{"compound": "orthorhombic Zr2Mo2CN3", "space_group": "Cmmm, No. 65", "method": "PBEsol+SOC", "remark": "doubtful: it includes the strain energy of another functional's geometry", "formation enthalpy [eV atom⁻¹]": -0.92}
{"compound": "monoclinic Al2B4As3P3", "space_group": "Cm, No. 8", "method": "GGA-PBEsol", "remark": "doubtful: it relaxed to a cell whose proportions differ from the given one's by over 8%", "formation enthalpy [eV atom⁻¹]": -0.09}
{"compound": "trigonal Ga2Al2AsP3", "space_group": "P3m1, No. 156", "method": "PET-OMat-S (machine-learned potential)", "formation enthalpy [eV atom⁻¹]": -0.49}
{"compound": "BaAl2S4", "space_group": "I422", "method": "LDA", "formation enthalpy [eV atom⁻¹]": -1.60}
{"compound": "tetragonal Au3InBi2", "space_group": "I4/mmm, No. 139", "method": "r²SCAN+SOC", "formation enthalpy [eV atom⁻¹]": -0.01}
{"compound": "orthorhombic LaZrNi2", "space_group": "Amm2, No. 38", "method": "GAM", "formation enthalpy [eV atom⁻¹]": -0.10}
{"compound": "Pb2Be2SSe3", "space_group": "P3m1", "method": "TM", "formation enthalpy [eV atom⁻¹]": -0.47}
{"compound": "trigonal RbMgRhCl6", "space_group": "P312, No. 149", "method": "GGA-PBEsol", "formation enthalpy [eV atom⁻¹]": -1.43}
{"compound": "trigonal MgAu2ZnSn", "space_group": "P3m1, No. 156", "method": "AM05", "remark": "doubtful: it includes the strain energy of another functional's geometry", "formation enthalpy [eV atom⁻¹]": -0.29}
{"compound": "tetragonal NaLi2AgI4", "space_group": "I-42m, No. 121", "method": "MACE-MPA-0 (machine-learned potential)", "formation enthalpy [eV atom⁻¹]": -1.12}
{"compound": "trigonal LaAl2C2", "space_group": "P-3m1, No. 164", "method": "vdW-DF-cx", "formation enthalpy [eV atom⁻¹]": -0.35}
{"compound": "monoclinic Ca4Al3GaO10", "space_group": "C2/m, No. 12", "method": "HSE", "formation enthalpy [eV atom⁻¹]": -2.93}
{"compound": "orthorhombic InGa4As4Bi", "space_group": "Imm2, No. 44", "method": "PET-MAD-S 1.6 (machine-learned potential)", "formation enthalpy [eV atom⁻¹]": -0.31}
{"compound": "trigonal AlPSiSe", "space_group": "P3m1, No. 156", "method": "RPA@r²SCAN", "formation enthalpy [eV atom⁻¹]": -0.53}
{"compound": "CuZr3N4", "space_group": "I4/mmm", "method": "MACE-MPA-0 (machine-learned potential)", "formation enthalpy [eV atom⁻¹]": -1.23}
{"compound": "tetragonal TaPt8", "space_group": "I4/mmm, No. 139", "method": "r²SCAN+SOC", "formation enthalpy [eV atom⁻¹]": -0.41}